Simulation summary

r2SCAN+U+rVV10 predicts that K5CrCl8 (Cmmm) has a m_e* (DOS) of 8.0 m_e, a N_c at 300 K of 5.6e+20 cm⁻³, a ΔE to next CB (same spin) of 0.06 eV, an E_CBM(opposite spin) − E_CBM of 1.43 eV, an effective mass of a hole (m*_h) of 18 m_e and an effective hole mass for density of states calculations of 9.7 m_e.
r2SCAN + spin-orbit coupling predicts that SbP4O12 (P-1) has a hole-band spin splitting of 0.00 meV, a VB spin-splitting coefficient α of 0.00 eV Å, a conduction band spin-splitting energy of 0.00 meV and a spin-splitting parameter α of the conduction band of 0.00 eV Å.